Computed values

With r2SCAN, we obtain for Cr3Ir [Pm-3n] a near-Fermi-level density of states (DOS, window half-width ≈ 0.2 eV) of 1.431 states/eV per atom.
With r2SCAN, we obtain for tetragonal SrFeSiO2 [P4/mmm, No. 123] (remark: doubtful: it includes the strain energy of another functional's geometry) a ΔEf of -0.74 eV atom⁻¹.
Calculations on TiPt3SSe7 [Pm] with PBE (remark: doubtful: it includes the strain energy of another functional's geometry) yield a ΔEf of -0.53 eV atom⁻¹.
With PBEsol, we obtain for trigonal Al2NP [P3m1, No. 156] (-1% equibiaxial strain in (0001)) a lowest zone-centre optic mode frequency (negative when imaginary) of 144.7 cm-1.
Calculations on orthorhombic CsLuTi2O6 [Amm2, No. 38] with PBEsol+U yield a calculated energy gap of 2.67 eV.
Calculations on tetragonal HfNi12Ga3 [P4/mmm, No. 123] with PBE yield a maximum site-projected spin moment of 0.300 Bohr magnetons.
Calculations on orthorhombic Ta2WMo2 [Fmmm, No. 69] with PBE yield a near-Fermi-level density of states (DOS, window half-width ≈ 0.2 eV) of 0.553 states/eV per atom.
Calculations on rhombohedral NiCu3 [R-3m, No. 166] (-1% equibiaxial strain in (0001)) with CHGNet 0.3.0 (machine-learned potential) yield a volume of 11.4 A^3/atom.